When HfZr2TiO8 (I-42m) is calculated with PBEsol, the mean clamped-ion dielectric constant is 5.680, the mean long-wavelength refractive index is 2.383 and the optical birefringence (extraordinary minus ordinary) is -0.148.
We ran LDA on a 2D form of rhombohedral Sb2STe2 (R3m) (2L) (remark: doubtful) and found that its IP is 4.51 eV.